Within PET-OMAD-S+D3(BJ) (machine-learned potential), Al2GaP2Sb (space group Imm2) is found to have an elastic Debye temperature of 350.1 K.